At the r2SCAN+SOC level, monoclinic PbSnGe3Si3 in Pm, monoclinic shows a heat of formation of 0.2 eV/atom. According to PBEsol+DMFT, tetragonal ZnFe6Ge in P4/mmm, tetragonal (+1.6% equibiaxial strain in (001)) has a largest persistent d-electron local moment in the paramagnet of 1.996 μB and a largest equal-time local magnetic moment of any d shell of 2.419 μB. At the DFT (LDA) level, orthorhombic GaZnAuTi in Pmmm, orthorhombic shows a DOS near EF (about ±0.2 eV) of 0.574 states/eV per atom and a ⟨vF⟩ of 4.428 10⁵ m/s. At the r2SCAN+SOC level, hexagonal ZnPtSr in P-6m2, hexagonal shows a DOS near EF (about ±0.2 eV) of 0.388 states/eV per atom. According to DFT-r2SCAN, hexagonal Y3CuSi2Al3 in P-62m, hexagonal has a DOS near EF (about ±0.2 eV) of 0.443 states/eV per atom. At the SevenNet-0 (machine-learned potential) level, tetragonal NiLaAs in I41md, tetragonal shows an elastic stiffness constant C44 of 28.61 GPa, a VRH Poisson's ratio of 0.362, a polycrystalline longitudinal elastic wave velocity vl of 4.364 km/s, a transverse sound velocity vt of the polycrystalline aggregate of 2.027 km/s and an elastic-constant Debye temperature TD of 246.8 K. According to BEEF-vdW, rhombohedral Al3PtY2 in R-3m, rhombohedral (remark: without LO-TO splitting) has a maximum zone-center phonon frequency (no LO-TO splitting) of 366 1/cm. At the PET-MAD-S 1.6 (machine-learned potential) level, orthorhombic Li2GeSe3 in Imm2, orthorhombic shows a shear modulus (VRH average) of 11.02 GPa, a VRH Young's modulus of 29.55 GPa, a VRH Poisson's ratio of 0.341, a polycrystalline longitudinal elastic wave velocity vl of 3.471 km/s, a transverse sound velocity vt of the polycrystalline aggregate of 1.707 km/s and an elastic-constant Debye temperature TD of 198.8 K.